DFT results

[LAK on r2SCAN geometries] amorphous-phase InGaZnO₄, O atom (bonded to 2 In, 1 Ga and 1 Zn; 3.73 Å from the defect) at interstitial H (charge -1; as H on metal; nearest metals Zn at 1.6 Å, Zn at 1.8 Å, In at 2.7 Å, In at 2.7 Å and Zn at 3.2 Å) (remark: such values missed their lab check; a learned potential made the glass; usually not the lowest form at this charge; includes a lasting rearrangement of the glass): C_Q(¹⁷O) = 2.74 MHz